AlHfTaN4 (space group P4122), (111) surface; r²SCAN; surface energy: 1.9 J m⁻²
AgBi2O2(PO4) (space group Pna21), (110) slab; r2SCAN+rVV10; ionisation energy: 5.7 eV
zinc indium telluride (Zn5InTe6) (space group R3m), H in an interstitial position; r²SCAN; binding energy of an extra hydrogen atom to the host lattice: -0.71 eV; change in cell volume induced by one extra hydrogen atom: 17.1 Å³; change in total magnetic moment of the cell on adding one H atom: 0.00 μB
Ga11AlO18 (space group P3); r²SCAN; net magnetization: 0.0 μ_B/atom
yttrium silicide (Y3Si2) (space group P4/mbm); r²SCAN (remark: the magnetic order is undecided); largest atom-resolved magnetic moment: 0.12 μB; saturation magnetisation μ_0M_s: 0.07 T; absolute value of the spin polarization at EF: 16 %
Rh2BiSb (space group P21/m), (001) surface; r²SCAN (remark: on (001), next to Rh); activation barrier Ea for H2(ads) dissociation calculated with the r2SCAN functional: 0.20 eV; r2SCAN saddle-point energy for H2 dissociation: -0.04 eV; dissociative chemisorption energy of H2 with fragments on neighbouring sites at the r²SCAN level: -0.10 eV
HgCd35Te24Se12 (space group P-4m2); r2SCAN+rVV10; average volume per atom: 32 Å^3/atom
(01-14)-oriented Sr4Cd2As2Se3 surface (space group P-3m1); r2SCAN+rVV10; surface energy: 0.6 J m⁻²
Cu3(BO3)2 (space group I-4); r2SCAN+U+rVV10; bulk elastic modulus: 59 GPa
B5C6N5 (space group Cm); r2SCAN+rVV10; theoretical density: 2.30 g/cc; energy above the lowest-energy combination of other phases: 47 meV atom⁻¹; atomisation energy per atom: 7.19 eV per atom
intermetallic ScHfZn4 (space group F-43m), neutral vacancy on the Hf sublattice; r²SCAN; change in total cell magnetization due to one vacancy: -2.11 μB
iron indium vanadium oxide (FeInV2O8) (space group C2/m); r2SCAN+U; calculated bandgap: 2.5 eV
intermetallic LaNi2 (space group P6/mmm); r²SCAN; modulus of rigidity: 27 GPa; Young's modulus of elasticity: 75 GPa
zirconium aluminum germanide (ZrAl2Ge) (space group I4/mmm), compare: mixture; PBEsol against the same mixture relaxed again; PBEsol energy relative to the mixture of competing phases: 8 meV atom⁻¹
YNiGe (space group Imm2); r²SCAN; bulk elastic modulus: 91 GPa
(10-11)-oriented LiNd3SiS7 surface (space group P63); r²SCAN; surface energy: 0.9 J m⁻²